{"formula": "gas-phase ion-pair formation e⁻ + Fe(C2Me2)(CO)3 → Fe(C2Me2)(CO)2⁻ + CO⁺ + e⁻", "case": "C2Me2: 2-butyne", "xc": "ωB97M-V//ωB97X-D3(BJ)", "remark": "not checked against measurements; the double hybrid and the other functionals disagree; spin-contaminated", "thermochemical threshold Eth(0 K) [eV]": 13.97}
{"formula": "clean (-111) surface of monoclinic HfO2", "case": "ordered monolayer of the phosphonic acid C18H39O3P (R-PO(OH)2 → RPO3H* + H*, R = octadecyl, H* on a surface anion), molecular coverage 4.58 nm⁻², 2 per periodic cell", "xc": "r2SCAN+rVV10 on rev-vdW-DF2 geometries", "remark": "this kind of calculation missed its lab check; such changes were mostly too negative; a proton has passed between the heads, so the equation gives their average form", "work function shift ΔΦ on coating (vacuum-level step, excluding band bending) [eV]": -1.24}
{"formula": "lone Cu adatom on an Ge-doped Cu(100) surface (1/4 of top-layer sites substituted)", "xc": "r2SCAN+rVV10", "remark": "this method missed its lab check on metal adatoms; the added element's arrangement is assumed", "adsorption energy relative to the free atom (negative = bound) [eV]": -3.185}
{"formula": "hydroxylated monoclinic ZrO2(-111), with 4.5 bridging OH per nm², carrying the product of Mo(CO)6 → Mo(CO)5* + CO", "case": "reaction Mo(CO)5* + H2 → Mo(CO)4(H2)* + CO, simulation cell cross-section 1.33 nm²", "xc": "optB88-vdW//r2SCAN+rVV10", "remark": "not checked against measurements; the ligand could probably leave far faster unaided", "Ea from the adsorbed state [eV]": 1.19, "apparent activation energy relative to the separated reactants [eV]": 0.99}
{"formula": "low-density non-crystalline InGaZnO4 (mass density 4.75 g/cm³)", "case": "Ga atom (bonded to 4 O; 3.30 Å from the defect) at an O vacancy holding one H (charge -1; as H on metal; the missing O was bonded to 2 In and 1 Zn; nearest metals Zn at 1.8 Å, In at 2.3 Å, In at 2.3 Å, Ga at 3.2 Å and Ga at 3.7 Å)", "xc": "r2SCAN", "remark": "not checked against measurements; a learned potential made the glass; metals trap two of the electrons, and in HSE06 such forms are almost never as stable as charge +1; without the cell's charged background, about 0.2 eV higher per unit of positive charge; with the core hole its sign may differ", "initial-state Ga 1s core-level binding energy shift relative to the Ga average in the defect-free film [eV]": 0.01, "initial-state ΔBE(Ga 1s) vs. the same atom without the defect [eV]": -0.03}
{"formula": "quartz (SiO2)", "sg": "#154", "case": "P-Ge pair (PSi–GeSi), charge 0, spin 1/2, about C1 symmetry, nucleus: O with 1 P at 1.49 Å and 1 Ge at 2.12 Å, 2.12 Å from the atom with the most spin", "xc": "HSE06", "remark": "this charge is never the stable one", "smallest-magnitude principal value of the ¹⁷O hyperfine tensor [MHz]": -155, "principal component of A(¹⁷O) with the second-largest magnitude [MHz]": -155, "¹⁷O HFC principal value Aii (greatest in magnitude) [MHz]": -218, "core correction A1c to the ¹⁷O Fermi-contact hyperfine coupling [MHz]": 14.7}
{"formula": "tantalum-doped TiO2 (anatase) with titanium vacancies (Ti sites per 16 f.u.: 4 substituted, 1 empty)", "case": "lowest-energy config. found, stress = 0, SG P-4m2", "xc": "r2SCAN+rVV10", "remark": "not checked against measurements", "lattice constant along the shortest axis [Å]": 3.833, "intermediate lattice parameter [Å]": 3.833, "largest lattice constant [Å]": 9.452, "V/f.u. [Å^3]": 34.72, "maximum displacement from an ideal lattice site [Å]": 0.30}
{"formula": "fcc Cu(111)/hcp Ru(0001) (2 atomic layers)/fcc Cu(111) stack", "case": "listed from the bottom up, coherent, strained by up to 6.5%, close-packed rows parallel, the two leads aligned", "xc": "LAK + Landauer transport", "remark": "the same calculation in r2SCAN missed its lab check on sharp joins of pure metals; an idealized interface; a layer is distorted or partly rebuilt", "area-specific resistance [fΩ m²]": 0.856, "average probability of electron reflection [%]": 48.8, "G/A (Landauer) [×10¹⁵ S/m²]": 0.5709}
{"formula": "substitutional Al at the Ta site in an amorphous Al2O3 stack between TaN(001) electrodes with 4.8 extra O/nm²", "case": "electrode plane in contact with the oxide, interface 1, first shell of 5 N + 1 O, defect coverage 8.0×10¹³ cm⁻²", "xc": "PBEsol", "remark": "one site in one model; not checked against measurements", "formation energy at the electrode's Fermi level (against fcc Al and bcc Ta) [eV]": -0.12}
{"formula": "bare W(110) slab", "case": "reaction MoF6 → MoF5* + F* at a full inhibitor layer of bis(dimethylamino)dimethylsilane (bound by SiMe2(NMe2)2 → SiC4H12N* + C2H6N*; 1.3 per nm²), simulation cell cross-section 1.48 nm²", "xc": "r2SCAN+rVV10", "remark": "an unconfirmed saddle; other bonds change too; the inhibitors move aside, over an unknown barrier", "atoms-in-molecules (AIM) charge of the reacting W atom at the transition state [e]": 0.27, "atoms-in-molecules (AIM) charge of the reacting Mo atom at the transition state [e]": 1.87, "atoms-in-molecules (AIM) charge of the reacting F atom at the transition state [e]": -0.71}
{"formula": "gas-phase TeOF2 fragmenting into TeF2 and atomic oxygen", "xc": "r2SCAN-D4//ωB97X-D3(BJ)", "remark": "not checked against measurements", "0 K bond dissociation energy [eV]": 4.59}
{"formula": "CH3CN(ads) → CH2CN(ads) + H(ads) on CoSi(100) with mixed Co/Si termination", "xc": "rev-vdW-DF2", "C-H separation at the saddle point for the dissociating bond [Å]": 1.56, "TS imaginary mode frequency with a frozen slab (absolute value) [cm^-1]": 873, "net atomic Bader charges summed over the adsorbate in the transition state [e]": -0.42, "change in forward activation energy on including zero-point energy [eV]": -0.15}
{"formula": "the asymmetric 27.8° grain boundary (2 -8 7)/(-10 4 1) (Σ13) in L12 Ni3Si", "xc": "r2SCAN", "remark": "not checked against measurements; may depend on the cell's size", "grain-boundary energy γGB [J m-2]": 1.38}
{"formula": "Al(C2H5)Cl(a) → AlCl(a) + C2H5(a), NiAl(110), Al/Ni termination", "xc": "r2SCAN+rVV10//rev-vdW-DF2", "remark": "this method puts whole depositions too far uphill", "ΔE of reaction with adsorbates at infinite separation [eV]": 0.64}
{"formula": "pyridine adsorbed on diamond(100)-(2×1), with one H on each dimer atom", "case": "undissociated, 0.99 molecules/nm²", "xc": "r2SCAN+rVV10", "deformation energy of the substrate [eV]": 0.00, "distortion energy of the adsorbate, E_dist,ads [eV]": 0.00, "adsorbate-surface interaction energy E_int at the adsorbed geometry [eV]": -0.40, "nonlocal dispersion component of E_ads [eV]": -0.30}
{"formula": "clean Si(001)-2x1 with its in-plane lattice constant changed by +3.0%", "case": "reaction Te (adatom) + Si (top layer) → Te (top layer) + Si (adatom) (an adatom's exchange into the top layer), periodic surface cell, 2.51 nm²", "xc": "r2SCAN+rVV10", "remark": "not checked against measurements; a bare dimer is flat rather than buckled in some state; its electronic state is in doubt; on this stretched face a flat dimer may be lower", "activation energy from the start of the reaction path [eV]": 1.90, "barrier for the reverse reaction [eV]": 1.32, "maximum uphill energy along the reaction pathway, from any state to any later one [eV]": 1.90}